Task: estimate the r2SCAN meta-GGA result for NaZr2N3 (P-3m1).
Answer: formation energy -1.60 eV atom⁻¹

Q: What does r2SCANh give for Li4Ta7PoO22 (R-3)?
A: The formation energy is -2.75 eV atom⁻¹.

Q: What does r2SCAN meta-GGA give for OsAsP (Pmn21)?
A: The formation energy is -0.44 eV atom⁻¹.

Q: What does r2SCAN meta-GGA give for Nb4V3Cr3Si2 (P-6m2)?
A: The formation energy is -0.30 eV atom⁻¹.